formula & space group & method & result & experiment \\
\hline
Ba$_{4}$Ti$_{11}$O$_{26}$ & P1 & r2SCAN & shear modulus 59.4 GPa; Young's modulus 153 GPa; Poisson ratio 0.29; density 4.61 g/cm³; hydrostatic bulk modulus 114 GPa; universal anisotropy index 0.43 & - \\
Y$_{4}$PS$_{2}$ & C2/m & r2SCAN & shear modulus 44.5 GPa; Young's modulus 112 GPa; Poisson ratio 0.26; density 4.42 g/cm³; hydrostatic bulk modulus 76.2 GPa; universal anisotropy index 0.06 & - \\
Ba$_{2}$SiS & Cmcm & r2SCAN+rVV10 & shear modulus 21.3 GPa; Young's modulus 54.0 GPa; Poisson ratio 0.27; density 4.27 g/cm³; hydrostatic bulk modulus 38.1 GPa; universal anisotropy index 1.1 & - \\
TiMnSb & P4/nmm & r2SCAN & shear modulus 42.5 GPa; Young's modulus 110 GPa; Poisson ratio 0.29; density 6.74 g/cm³; hydrostatic bulk modulus 86.8 GPa; universal anisotropy index 0.84 & - \\
Heusler Cu$_{2}$TiAl & - & r2SCAN & shear modulus 67.0 GPa; Young's modulus 175 GPa; Poisson ratio 0.31; density 6.27 g/cm³; hydrostatic bulk modulus 150 GPa; universal anisotropy index 2.2 & - \\
(NH$_{4}$)$_{2}$Cu$_{2}$P$_{6}$O$_{18}$·8H$_{2}$O & P$\bar{1}$ & r2SCAN+rVV10 & shear modulus 15.7 GPa; Young's modulus 41.4 GPa; Poisson ratio 0.31; density 2.39 g/cm³; hydrostatic bulk modulus 35.7 GPa; universal anisotropy index 1.3 & - \\
Mn$_{6}$RuPt & P4/mmm & r2SCAN & shear modulus 79.1 GPa; Young's modulus 197 GPa; Poisson ratio 0.24; density 9.20 g/cm³; hydrostatic bulk modulus 127 GPa; universal anisotropy index 1.2 & - \\
Zr$_{2}$OS$_{3}$ & C2/m & r2SCAN & shear modulus 34.9 GPa; Young's modulus 87.8 GPa; Poisson ratio 0.26; density 4.30 g/cm³; hydrostatic bulk modulus 59.2 GPa; universal anisotropy index 2.0 & - \\
Y$_{3}$Si$_{3}$O$_{10}$F & P2$_{1}$/c & r2SCAN & shear modulus 60.5 GPa; Young's modulus 157 GPa; Poisson ratio 0.30; density 4.18 g/cm³; hydrostatic bulk modulus 129 GPa; universal anisotropy index 0.54 & - \\
Sc$_{2}$RhPdAl$_{4}$ & Amm2 & r2SCAN & shear modulus 53.1 GPa; Young's modulus 138 GPa; Poisson ratio 0.30; density 4.93 g/cm³; hydrostatic bulk modulus 114 GPa; universal anisotropy index 0.68 & - \\
Ta$_{3}$Be$_{2}$ & P4/mbm & r2SCAN & shear modulus 115 GPa; Poisson ratio 0.25; density 13.2 g/cm³; hydrostatic bulk modulus 195 GPa; universal anisotropy index 0.32; bulk over shear modulus 1.70 & density 13.27 g/cm³ (X-ray density) \\
Mg$_{5}$Rh$_{4}$Ga$_{2}$ & P$\bar{1}$ & r2SCAN & shear modulus 43.9 GPa; Young's modulus 116 GPa; Poisson ratio 0.32; density 6.31 g/cm³; hydrostatic bulk modulus 108 GPa; universal anisotropy index 2.4 & - \\
Ca4InSb & P4/mmm & r2SCAN & shear modulus 20.8 GPa; Young's modulus 50.9 GPa; Poisson ratio 0.23; density 3.07 g/cm³; hydrostatic bulk modulus 31.0 GPa; universal anisotropy index 0.14 & - \\
HoHg$_{2}$ & P6/mmm & r2SCAN & shear modulus 33.8 GPa; Young's modulus 88.5 GPa; Poisson ratio 0.31; density 13.4 g/cm³; hydrostatic bulk modulus 72.8 GPa; universal anisotropy index 0.34 & - \\
Ta2Pd9Cu & P4/mmm & r2SCAN & shear modulus 87.6 GPa; Young's modulus 230 GPa; Poisson ratio 0.31; density 12.8 g/cm³; hydrostatic bulk modulus 202 GPa; universal anisotropy index 0.39 & - \\
Ba$_{2}$SnSe$_{2}$S$_{2}$ & P2$_{1}$/m & r2SCAN+rVV10 & shear modulus 16.1 GPa; Young's modulus 41.6 GPa; Poisson ratio 0.29; density 4.76 g/cm³; hydrostatic bulk modulus 32.5 GPa; universal anisotropy index 1.3 & - \\